DFT results

When KInRuH6 (P312) is calculated with PBEsol, the cell length a is 4.695 Å, the c-axis length is 6.043 Å, the mass density is 3.758 g/cm^3 and the nearest-neighbor distance averaged over all atoms is 1.822 Å.